| compound | space group | theory | remark | energy of mixing from SrPt5 and SrPd5 in the P6/mmm structure [meV/atom] |
|---|---|---|---|---|
| SrPd4Pt | Cmmm | r²SCAN+rVV10 | doubtful: it includes the strain energy of another functional's geometry | -19.48 |